DFT results

We ran HSE06 on Rb₂PuCl₆(101̄0) (space group P3̄m1, No. 164) (12.5 Å film) and found that its maximum local spin moment is 3.898 μB.

We ran optB86b-vdW on GeGaSbSe (space group P3m1, No. 156) (remark: doubtful: it relaxed to a cell whose proportions differ from the given one's by over 8%; without LO-TO splitting) and found that its highest optical phonon frequency at Γ is 277 cm^-1.

When a neutral bismuth-on-selenium antisite defect (next to 6 Ba) in Ba₂Bi₂Se₅ (space group P3̄m1, No. 164) (36-atom cell, from the pure elements) is calculated with r²SCAN+D3(BJ), the defect formation enthalpy ΔHf is 3.96 eV.

When a neutral zinc-on-sulfur antisite defect (next to 1 Cd, 2 Hg and 1 Zn) in CdHgZnS₃ (space group Pmm2, No. 25) (24-atom cell) is calculated with HISS, the theoretical largest spacing between adjacent energy levels near the Fermi level is 1.158 eV.

When Pd₆InBi₂ (space group P6̄2m, No. 189) is calculated with HSE06, the theoretical E_gap is 0.00 eV.

When Mn substituting for Mg in D019 Mg3Y (space group P63/mmc) (1 in 18) is calculated with r²SCAN, the a is 6.654 Å, the lattice constant c is 5.145 Å, the mean dopant–neighbour distance over the 12 closest atoms is 3.234 Å and the atomic volume change ΔΩ/Ω0 is -1.236 %.

When a (100) surface slab of FeCo₄Ge (about 15 Å thick (on the ordered crystal's own axes), with Pt for the outermost Co) is calculated with HSE06, the magnetic moment is 1.44 μB/atom.

When IrCo₃Ni(112̄0) (space group R3m, No. 160) (5.1 Å film) is calculated with BEEF-vdW (remark: doubtful: it includes the strain energy of another functional's geometry), the surface energy γ is 2.40 J/m^2.